compound	space group	case	method	remark	result
m-zirconia	-	Sc_Zr, M_tot = 1 μ_B at q = 0, M_tot = 0 μ_B at q = -1	DD-r²SCAN	the same atoms are lower as another defect; such values missed their lab check	photon energy of vertical emission on electron capture at charge 0, if radiative 3.60 eV
sinoite (disilicon dinitride oxide)	-	Sc_Si, M_tot = 2 μ_B at q = +1, M_tot = 1 μ_B at q = 0	HSE	such energies were too low in their lab check	photon energy of vertical emission on electron capture at charge +1, if radiative 5.55 eV; vertical valence-band-to-defect transition energy, initial charge +1 1.04 eV
rutile (titanium dioxide)	-	Co_Ti, M_tot = 4 μ_B at q = -1, M_tot = 3 μ_B at q = -2	DD-r²SCAN	the spin is unsure; depends on the cell's size; such values missed their lab check	photon energy of vertical emission on electron capture at charge -1, if radiative 1.30 eV; E_opt (vertical), electron photoionization to the conduction band from charge -2 2.83 eV
beta-gallium oxide	No. 12	Va_O–C_O complex, on O bonded to 3 Ga at 1.91 Å on average and O bonded to 4 Ga at 2.01 Å on average, magnetization 1 μB per cell at charge +1 and 0 μB per cell at charge 0, not the lowest-energy form at charge +1	r²SCAN	one charge is never the lowest (negative U); such energies were too low in their lab check	photon energy of vertical emission on electron capture at charge +1, if radiative 0.20 eV; E_opt (vertical), electron photoionization to the conduction band from charge 0 2.46 eV
monoclinic HfO2	P21/c	C on O's site next to La on Hf's site, on the O site with 4 Hf neighbours at a mean 2.20 Å, net spin 0 μB at charge -1 and 1 μB at charge -2, in a metastable form at charge -1	HISS	a lower electronic state was found; such values missed their lab check	photon energy of vertical emission on electron capture at charge -1, if radiative 2.42 eV; E_opt (vertical), electron photoionization to the conduction band from charge -2 4.27 eV
4H-silicon carbide	-	Va_Si–As_Si complex, Si h site and Si k site, spin polarization 1 μB at q=-2, 0 μB at q=-3, metastable atomic arrangement at q=-2	DD-r²SCAN	such values missed their lab check	photon energy of vertical emission on electron capture at charge -2, if radiative 0.17 eV; E_opt (vertical), electron photoionization to the conduction band from charge -3 1.00 eV; vertical emission energy for radiative hole capture at charge state -3 2.50 eV; vertical valence-band-to-defect transition energy, initial charge -2 3.33 eV
w-aluminum nitride	-	Re_Al, total magnetic moment 5 μB for q = -1 and 4 μB for q = -2, metastable configuration at q = -2	DD-r²SCAN	such values missed their lab check	photon energy of vertical emission on electron capture at charge -1, if radiative 0.10 eV; E_opt (vertical), electron photoionization to the conduction band from charge -2 1.77 eV; vertical emission energy for radiative hole capture at charge state -2 4.88 eV; vertical valence-band-to-defect transition energy, initial charge -1 6.55 eV
ordered Hf0.5Zr0.5O2	No. 7	N_O, on the O sublattice with 2 Hf and 2 Zr neighbours, average bond length 2.19 Å, total magnetization 0 μB for q = +5 and 1 μB for q = +4, in a metastable structure at q = +5	DD-r²SCAN	it has rearranged away from the named sites; a lower electronic state was found; one charge is never the lowest (negative U); an unsure charge correction; a lower structure may be missing; such values missed their lab check	photon energy of vertical emission on electron capture at charge +5, if radiative 4.34 eV
wurtzite gallium nitride	No. 186	N_i–In_Ga complex, M_tot = 1 μ_B at q = 0, M_tot = 0 μ_B at q = -1	HISS	the pair isn't bound at some charges; such values missed their lab check	photon energy of vertical emission on electron capture at charge 0, if radiative 0.08 eV; E_opt (vertical), electron photoionization to the conduction band from charge -1 1.97 eV; vertical emission energy for radiative hole capture at charge state -1 2.09 eV; vertical valence-band-to-defect transition energy, initial charge 0 3.98 eV
α-alumina	No. 167	substitutional vanadium impurity at the Al site, M_tot = 0 μ_B at q = +2, M_tot = 1 μ_B at q = +1	DD-r²SCAN	such values missed their lab check	photon energy of vertical emission on electron capture at charge +2, if radiative 6.84 eV; E_opt (vertical), electron photoionization to the conduction band from charge +1 9.60 eV; vertical emission energy for radiative hole capture at charge state +1 0.55 eV; vertical valence-band-to-defect transition energy, initial charge +2 3.30 eV
cubic cadmium telluride	-	Re_Cd, M_tot = 1 μ_B at q = +2, M_tot = 0 μ_B at q = +1	HSE	such energies were too low in their lab check	photon energy of vertical emission on electron capture at charge +2, if radiative 1.03 eV; E_opt (vertical), electron photoionization to the conduction band from charge +1 1.39 eV; vertical emission energy for radiative hole capture at charge state +1 0.12 eV; vertical valence-band-to-defect transition energy, initial charge +2 0.48 eV
tetragonal strontium titanate	-	Co_Ti, M_tot = 2 μ_B at q = +1, M_tot = 1 μ_B at q = 0	r²SCAN	the same atoms are lower as another defect; the spin is unsure; depends on the cell's size; may include a distortion of the host itself; such energies were too low in their lab check	photon energy of vertical emission on electron capture at charge +1, if radiative 1.26 eV; vertical valence-band-to-defect transition energy, initial charge +1 1.04 eV